At the MACE-MPA-0 (machine-learned potential) level, Cu₂SnSTe₂ [Cmc2₁] shows a B0 of 42 GPa. At the DFT (LDA) level, CsAcSe₂ [P6₃/mmc] shows a B0 of 35 GPa. At the PET-MAD-S 1.6 (machine-learned potential) level, LuInC₃N₆ [R3c] shows a B0 of 73 GPa. At the DFT-PBEsol level, Y₆NbO₁₂ [R3̄] shows a B0 of 161 GPa. At the PET-OMAD-S (machine-learned potential) level, MgSnPBi [I2₁2₁2₁] shows a B0 of 41 GPa. At the DFT-PBEsol level, Cu₂Ga₂Se₃Te [C2] shows a B0 of 67 GPa. According to DFT-PBEsol, Na₂AgBr₃ [Immm] has a B0 of 28 GPa. At the DFT-PBEsol level, Cd₂Zn₄S₅Se [R3m] shows a B0 of 69 GPa.